{"formula": "an O vacancy near the interface of amorphous HfO2 on amorphous In2O3", "case": "3.7 Å into the amorphous In2O3 from interface 1, at a site bonded to 3 In", "xc": "HSE", "remark": "one site in one model; one charge is only metastable; the glass itself may hold the carrier; a lower structure may be missing; this method missed its lab check; includes rebonding", "vertical charge transition level above the VBM of amorphous In2O3 (charge +1 → +2) [eV]": 1.40, "energy gained by relaxing the defect in charge state +2 from the geometry of charge state +1 [eV]": 1.06, "ΔQ between the relaxed geometries of charge states +2 and +1 [amu^½ Å]": 11.6}